First-principles data

compound & system & functional & remark & std. dev. of E$_{form}$ over sites bordering voids at charge 0 [eV] \\
\hline
an interstitial N2 molecule in amorphous In-Ga-Zn oxide (In:Ga:Zn = 1:2:1) & Fermi level at the conduction band minimum, against N2 gas & DD-PBE0 & a learned potential made the glass; not checked against measurements; without dispersion & 0.24 \\